## SrTiO3 with the perovskite structure, (001) film at +2% biaxial strain, space group Ima2, pseudocubic axes a ≤ b, single domain at 0 K and fixed strain
r²SCAN+rVV10 with PBEsol's Born charges and ε∞ results
remark: this method missed its lab check; the cell is polar, so this may be a frozen ferroelectric's response; omits the quantum motion that keeps real SrTiO3 non-polar
smallest principal static dielectric constant εs,min: 42.2
middle principal value of the diagonalised static permittivity tensor: 92.2
ε_static (largest eigenvalue): 96.6